[PBE+D3(BJ)] wurtzite MgTe (space group P6_3mc, no. 186), neutral Li at an interstitial site (Li(i)), 36-atom simulation cell, Te-rich chemical potentials (remark: doubtful: it includes the strain energy of another functional's geometry): ΔEf = 0.71 eV
[PET-OMat-S (machine-learned potential)] TiCoNiSi6 (space group P3m1), neutral Ti vacancy, 36-atom cell, from the pure elements: ΔEf = 2.89 eV
[PBEsol] rock-salt RbBr (space group Fm-3m), neutral Br vacancy, 32-atom cell, Br-rich (remark: doubtful): ΔEf = 4.09 eV
[PET-OMat-S (machine-learned potential)] Na2FBr (space group R-3m, no. 166), neutral interstitial Na (Na(i)), pure-element reservoirs, 52-atom supercell: ΔEf = 0.45 eV
[rSCAN] ordered Hf0.25Zr0.75O2 (space group Amm2, no. 38), neutral Zr vacancy defect (VZr) (site 2 of 2), pure-element reservoirs, 24-atom supercell (remark: doubtful: it includes the strain energy of another functional's geometry): ΔEf = 18.64 eV
[rev-vdW-DF2] MoTaS3Se (space group P3m1, no. 156), neutral Se antisite on the Mo site (SeMo), pure-element reservoirs, 24-atom supercell: ΔEf = 5.43 eV
[PET-OMat-S (machine-learned potential)] ordered Sc0.5In0.25Al0.25N (space group Pmm2, no. 25), neutral N vacancy defect (VN) (site 1 of 4), pure-element reservoirs, 32-atom supercell: ΔEf = 2.05 eV
[rev-vdW-DF2] brucite-type CdH2O2, neutral O vacancy defect (VO), pure-element reservoirs, 30-atom supercell: ΔEf = 3.49 eV